Calculated properties

Q: What does PBEsol on HSE06 geometries give for $\mathrm{V_{O}}$ in InGaZnO$_{4}$ in P2/m (Ga and Zn ordered in rows, charge +1, spin 1/2, on the O site with 3 In and 1 Zn at a mean 2.12 Å, about Cs symmetry) (remark: this charge is never the stable one)?
A: The total spin-up minus spin-down population of the Ga atoms is 0.04 electrons, the total spin-up minus spin-down population of the In atoms is 0.34 electrons, the total spin-up minus spin-down population of the O atoms is 0.53 electrons and the total spin-up minus spin-down population of the Zn atoms is 0.10 electrons.